Within DFT-r2SCAN, the 12 non-hydroxyl O atoms (those within 4 Å of the defect) at interstitial H (charge +1; as a hydroxyl; nearest metals Ga at 2.5 Å, In at 2.7 Å, In at 2.7 Å, In at 2.8 Å and Zn at 3.1 Å) in low-density amorphous InGaZnO4 (5.53 g/cm³) (remark: not checked against measurements; a learned potential made the glass; without the cell's charged background, about 0.2 eV higher per unit of positive charge) is found to have a site-averaged initial-state O 1s CLBE shift relative to the same sites without the defect of 0.06 eV.